Computed values

Calculations on an O atom (bonded to 1 In, 1 Ga and 1 Zn; 3.24 Å from the defect) at an O vacancy (charge 0; the missing O was bonded to 2 In and 1 Ga; nearest metals Ga at 1.4 Å, In at 1.7 Å, In at 2.3 Å, Ga at 3.3 Å and Zn at 3.8 Å) in underdense amorphous InGaZnO4 of density 4.75 g/cm³ with HSE06 on r2SCAN geometries (remark: such values missed their lab check; a learned potential made the glass) yield a nuclear quadrupole coupling constant C_Q of ¹⁷O of 4.65 MHz.
Calculations on an O atom (bonded to 2 In and 1 Ga; 2.70 Å from the defect) at an O vacancy (charge 0; the missing O was bonded to 2 In and 1 Ga; nearest metals Ga at 1.6 Å, In at 1.8 Å, In at 1.9 Å, In at 3.1 Å and Ga at 3.3 Å) in In-Ga-Zn oxide (amorphous, 4:2:3 metal atomic ratio) with DFT (r2SCAN) (remark: such values missed their lab check; a learned potential made the glass) yield a nuclear quadrupole coupling constant C_Q of ¹⁷O of 4.33 MHz and an EFG asymmetry parameter η of 0.43.
Calculations on an O atom (bonded to 4 In; 3.26 Å from the defect) at an O vacancy holding two H (charge +2; as one H on metal and a hydroxyl; the missing O was bonded to 4 In; nearest metals In at 2.1 Å, In at 2.2 Å, In at 2.7 Å, In at 3.1 Å and In at 3.5 Å) in amorphous oxide of In and Zn in the atomic ratio 2:1 with HSE06 on r2SCAN geometries (remark: such values missed their lab check; a learned potential made the glass) yield a nuclear quadrupole coupling constant C_Q of ¹⁷O of 1.70 MHz.
Calculations on an O atom (bonded to 1 In, 1 Ga and 1 Zn; 3.36 Å from the defect) at an O vacancy (charge +2; the missing O was bonded to 2 In and 1 Ga; nearest metals Ga at 2.0 Å, Ga at 2.4 Å, In at 2.4 Å, In at 3.0 Å and Ga at 3.0 Å) in In-Ga-Zn oxide (amorphous, 1:3:2 metal atomic ratio) with DFT (r2SCAN) (remark: such values missed their lab check; a learned potential made the glass; includes a lasting rearrangement of the glass) yield a nuclear quadrupole coupling constant C_Q of ¹⁷O of 5.69 MHz and an EFG asymmetry parameter η of 0.37.
Calculations on an O atom (bonded to 2 In, 1 Ga and 1 Zn at 1.90 to 2.35 Å) in In-Ga-Zn oxide (amorphous, 3:1:1 metal atomic ratio) (defect-free, quenched sample 2) with LAK on r2SCAN geometries (remark: such values missed their lab check; a learned potential made the glass) yield a nuclear quadrupole coupling constant C_Q of ¹⁷O of 2.37 MHz.
With DFT (r2SCAN), we obtain for an O atom (bonded to 4 In; 3.98 Å from the defect) at an O vacancy holding one H (charge -1; as H on metal; the missing O was bonded to 3 In and 1 Ga; nearest metals Ga at 1.3 Å, In at 1.7 Å, In at 2.6 Å, In at 2.6 Å and In at 3.7 Å) in amorphous In-Ga oxide (In:Ga = 3:1) (remark: such values missed their lab check; a learned potential made the glass; metals trap two of the electrons, and in HSE06 such forms are almost never as stable as charge +1) a nuclear quadrupole coupling constant C_Q of ¹⁷O of 1.63 MHz and an EFG asymmetry parameter η of 0.89.
Calculations on an O atom (bonded to 3 Ga at 1.83 to 1.96 Å) in amorphous In-Ga oxide (In:Ga = 1:1) (defect-free, quenched sample 3) with r2SCAN with semicore states (remark: such values missed their lab check; a learned potential made the glass) yield a nuclear quadrupole coupling constant C_Q of ¹⁷O of 5.95 MHz.
Calculations on an O atom (bonded to 4 In; 2.49 Å from the defect) at an O vacancy (charge +2; the missing O was bonded to 3 In; nearest metals In at 2.1 Å, In at 2.3 Å, In at 2.5 Å, In at 2.9 Å and In at 3.4 Å) in In-Ga-Zn oxide (amorphous, 10:1:1 metal atomic ratio) with DFT (r2SCAN) (remark: such values missed their lab check; a learned potential made the glass; the sign means little, as η is near 1) yield a nuclear quadrupole coupling constant C_Q of ¹⁷O of -1.33 MHz and an EFG asymmetry parameter η of 0.92.
Calculations on an O atom (bonded to 2 In and 1 Ga; 3.88 Å from the defect) at interstitial H (charge +1; as a hydroxyl; nearest metals Ga at 2.3 Å, Ga at 2.5 Å, Ga at 2.6 Å, In at 2.7 Å and In at 3.5 Å) in In-Ga-Zn oxide (amorphous, 2:2:1 metal atomic ratio) with DFT (r2SCAN) (remark: such values missed their lab check; a learned potential made the glass; includes a lasting rearrangement of the glass) yield a nuclear quadrupole coupling constant C_Q of ¹⁷O of 6.59 MHz and an EFG asymmetry parameter η of 0.33.